{"formula": "fluorine ingress at the Co/Si-terminated (100) face of CoSi", "case": "most weakly bound F adatom at a coverage of 5.1 atoms/nm² (4 per cell), the rest remaining adsorbed, from its most stable surface site to its most stable subsurface site within 2.15 Å of the surface", "xc": "RPBE + harmonic transition-state theory on rescaled rev-vdW-DF2 geometries and vibrations", "remark": "not checked against measurements; the saddle leads to a state with another adatom moved", "rate constant at 200 °C expressed as log₁₀(k/s⁻¹)": -40.2, "rate constant at 300 °C expressed as log₁₀(k/s⁻¹)": -31.1, "rate constant at 400 °C expressed as log₁₀(k/s⁻¹)": -24.7}
{"formula": "outward diffusion of N at the Rh(100) surface", "case": "the most weakly bound atom of an adsorbed layer of 10.4 N atoms/nm² (6 per cell), with the others left on the surface, from its most stable site up to 2.15 Å deep to that on the surface", "xc": "RPBE + harmonic transition-state theory on rescaled rev-vdW-DF2 geometries and vibrations", "remark": "not checked against measurements; a whole plane shifted sideways, so it may depend on the slab's size; metastable, as a structure with one of the layer's atoms under the surface lies lower; a lower route may have been missed", "rate constant at 200 °C expressed as log₁₀(k/s⁻¹)": 9.6, "rate constant at 300 °C expressed as log₁₀(k/s⁻¹)": 10.2, "rate constant at 400 °C expressed as log₁₀(k/s⁻¹)": 10.7}
{"formula": "N in-diffusion at Sc-terminated ScSi(010)", "case": "c shortest, b longest, most weakly held atom of an adsorbed N layer, 10.3 atoms per nm² (6 per cell), remainder left on the surface, surface minimum to subsurface minimum (≤ 2.15 Å), both lowest-energy sites", "xc": "rev-vdW-DF2 + harmonic transition-state theory", "remark": "not checked against measurements", "rate constant at 200 °C expressed as log₁₀(k/s⁻¹)": -5.1, "rate constant at 300 °C expressed as log₁₀(k/s⁻¹)": -2.0, "rate constant at 400 °C expressed as log₁₀(k/s⁻¹)": 0.3}
{"formula": "inward diffusion of P at the Si-terminated (10-11) facet of the hexagonal phase of MoSi2", "case": "1.4 P/nm², most stable surface site → most stable subsurface site within the top 2.15 Å", "xc": "rev-vdW-DF2 + harmonic transition-state theory", "remark": "not checked against measurements; the saddle leads to a state with a displaced host atom", "rate constant at 200 °C expressed as log₁₀(k/s⁻¹)": -35.2, "rate constant at 300 °C expressed as log₁₀(k/s⁻¹)": -26.9, "rate constant at 400 °C expressed as log₁₀(k/s⁻¹)": -21.0}
{"formula": "amorphous SiOCN containing 11 atomic percent hydrogen (modeled as Si40O40N18C10H14)", "case": "reaction Si-C + CH3OH → Si-OCH3 + H-C of one molecule with one Si-C bond, at a representative 1.88 Å Si–C bond, attacked Si coordinated by 2 O, 1 N and 1 C, leaving C by 2 H and 2 Si at 106°, 106° and 129° to the bond", "xc": "transition-state theory on r2SCAN+rVV10", "remark": "not checked against measurements; the glass is a bond-switching model; may be several orders of magnitude too high; no tunnelling or back reaction", "log10 of the rate constant in s⁻¹ from the pre-reaction complex at 25 °C": -16.7, "log₁₀ k_eff (effective rate per bond in s⁻¹, equilibrium with 1 bar gas, 25 °C)": -26.9}
{"formula": "vitreous Al3O3N", "case": "reaction Al-N + H2 → Al-H + H-N of one molecule with one Al-N bond, for cleavage of one typical Al–N bond of length 1.97 Å, Al center bound to 3 O and 2 N, departing N bound to 4 Al, angles at N of 88°, 98° and 124° to the bond", "xc": "transition-state theory on r2SCAN+rVV10", "remark": "not checked against measurements; a learned potential made the glass; other bonds change too; the search is unsure in glasses with a metal; no tunnelling or back reaction", "log10 of the rate constant in s⁻¹ from the pre-reaction complex at 400 °C": 0.9, "log₁₀ k_eff (effective rate per bond in s⁻¹, equilibrium with 1 bar gas, 400 °C)": -13.7, "log10 of the rate constant in s⁻¹ from the pre-reaction complex at 900 °C": 6.0, "log₁₀ k_eff (effective rate per bond in s⁻¹, equilibrium with 1 bar gas, 900 °C)": -5.1}
{"formula": "outward hopping of S atoms at the TiSi(210) surface with Si/Ti termination", "case": "axes b < c < a, 1.0 S atoms/nm², from its most stable site up to 2.15 Å deep to that on the surface", "xc": "r2SCAN+rVV10 + harmonic transition-state theory on rescaled rev-vdW-DF2 geometries and vibrations", "remark": "not checked against measurements; metastable, as a structure with a displaced host atom lies over 1 eV lower; the saddle leads to a state with a displaced host atom", "rate constant at 200 °C expressed as log₁₀(k/s⁻¹)": 10.4, "rate constant at 300 °C expressed as log₁₀(k/s⁻¹)": 10.9, "rate constant at 400 °C expressed as log₁₀(k/s⁻¹)": 11.2}
{"formula": "outward hopping of C atoms at the Ti5Si3(0001) surface with Si/Ti termination", "case": "2.1 C/nm², most stable site at 2.15–4.3 Å depth → most stable site at depth ≤ 2.15 Å", "xc": "BEEF-vdW + harmonic transition-state theory on rescaled rev-vdW-DF2 geometries and vibrations", "remark": "not checked against measurements", "rate constant at 200 °C expressed as log₁₀(k/s⁻¹)": -22.7, "rate constant at 300 °C expressed as log₁₀(k/s⁻¹)": -16.5, "rate constant at 400 °C expressed as log₁₀(k/s⁻¹)": -12.1}